DFT results

1. zinc-blende AlP (space group F-43m), Rh on Al's site: r²SCAN Q_Bader(Rh), q = +2 0.05 e